DFT results

Nb4NiSn (P4/mcc) / DFT-PBEsol / mass density: 8.797 g/cm3 / average nearest-neighbor distance ⟨d_NN⟩: 2.585 angstrom / lattice parameter a: 6.280 angstrom / lattice parameter c: 5.256 angstrom / mean bond length at the Sn site for 10-fold coordination: 2.825 angstrom
Ca4HfZr3Te12 (P-1) / DFT-HSE06 / calculated energy gap: 0.50 eV